α-cristobalite SiO2(101) slab bearing 4.9 NH2 per square nanometer of surface, band of the rock of NH2 bonded to Si (mixed with the motion of the slab's own bonds; 7 modes per cell) at the reacting site before the step N-H* + HfCl4 → N-HfCl3* + HCl, 1.6 nm² cell | HSE06-D3(BJ) (remark: not checked against measurements; one of several forms of this termination) | integrated IR absorption intensity per cell, polarised along the surface normal: 160 km/mol
dimerized Si(100)-(2×1) slab with one Si–OH and one Si–H bond per dimer (all Si–OH on the same side of the row), band of the Hf-N stretch of N bonded to two C and Hf (3 modes per cell) at the reacting site after the step O-H* + Hf(NEtMe)4 → O-Hf(NEtMe)3* + HNEtMe, 1.2 nm² cell | DFT (PBEsol) (remark: not checked against measurements; the product may have lower forms; rough, from few k-points) | in-plane IR intensity per cell (x + y): 91 km/mol
amine-functionalized monoclinic HfO2(001) (3.8 bridging NH2 per nm², 3.8 bridging OH per nm²), band of the N-H stretch of NH bonded to two Hf and Mo (one mode per cell) at the reacting site after the step N-H* + MoO2Cl2 → N-MoO2Cl* + HCl, 1.1 nm² cell | rev-vdW-DF2 (remark: not checked against measurements; the product may have lower forms) | integrated IR absorption intensity per cell, polarised along the surface normal: 0.7 km/mol
amorphous InGaZnO4 surface carrying 6.9 × 10¹⁴ OH/cm², band of the wag of SiH2 bonded to N and O (mixed with the scissor of SiH2 bonded to N and O; one mode per cell) at the reacting site before the step O-SiH2(NEt2)* + H2O → O-SiH2(OH)* + HNEt2 (earlier: SiH2(NEt2)2 binds at O-H and loses NEt2 as HNEt2), 1.2 nm² cell | DFT (PBEsol) (remark: not checked against measurements; one small patch, and a learned potential made the glass) | integrated IR absorption intensity per cell, polarised along the surface normal: 0.0 km/mol
a-Si3N4 with 4.3 NH2 sites/nm² and 4.3 NH sites/nm², band of the Si-N stretch of NH2 bonded to Si (mixed with the motion of the slab's own bonds; the higher in wavenumber of 2 such; 2 modes per cell) at the reacting site after the step N-H* + SiMe3(NMe2) → N-SiMe3* + HNMe2, 1.2 nm² cell | rev-vdW-DF2 (remark: not checked against measurements; one small patch, and a learned potential made the glass; the product may have lower forms) | integrated IR absorption intensity per cell, polarised along the surface normal: 31 km/mol